First-principles data

We ran r2SCAN on Fe12CoNi3 (Pm-3m) and found that its volume is 11.5 Å³ per atom. We ran MACE-MPA-0 (machine-learned potential) on orthorhombic CuMo2Ni2Pt6W (Cmmm, #65) and found that its bulk modulus is 226 GPa. We ran HSE12s on the (100) surface of BaCaCdSb2 (Cmc21) (9.4 Å film) and found that its electron affinity is 2.84 eV. When monoclinic Hf2Mg3N6Ti (100) (C2/m, #12) (13.2 Å film) is calculated with r2SCAN+D3(BJ)+SOC, the calculated band gap is 1.31 eV. When a 2D form of monoclinic CdClI (P2_1/m, #11) (2 layers) is calculated with HSE06+D3, the cleavage energy is 0.12 J/m². When the (001) surface of PdNi4Cu4 (I4/mmm) (7.1 Å film) is calculated with r2SCAN, the magnetic moment is 0.32 μB per atom. We ran HSE06 on a (11-20) film of Ca2LaAg2Ge2 (about 11 Å thick (on the ordered crystal's own axes)) and found that its density of states within about 0.2 eV of the Fermi level is 0.380 states/eV per atom. We ran HSE06 on Br substituting for O (5-fold site) in LaVO3 (Pnma) (1 in 24) (remark: not the ground state) and found that its net spin moment of the cell is 17 μB and its largest spin moment on one atom is 1.843 μB. We ran PBEsol on a Nd_La center in cubic BaLa2O4 (Fd-3m, #227) (1 in 8) and found that its substitution energy is 0.16 eV. We ran r2SCAN on tetragonal ordered LaRuGe0.5Si0.5 (P4mm, #99) and found that its lattice constant a is 4.291 Å, its lattice constant c is 7.139 Å, its density is 7.337 g/cm³, its mean distance to the nearest neighbour is 2.662 Å and its mean distance from Ge to its 4 nearest neighbours is 2.511 Å. We ran PBEsol on a Hg_Zn center in monoclinic Ag2F5Zn (Cc, #9) (1 in 4) and found that its mean distance from the doped site to its 6 nearest neighbours is 2.332 Å and its change in volume per atom is 4.380 %. We ran PBEsol on tetragonal ordered SnAs0.8P0.2 (100) (I4/mmm, #139) (4.0 Å film) and found that its work function is 5.04 eV.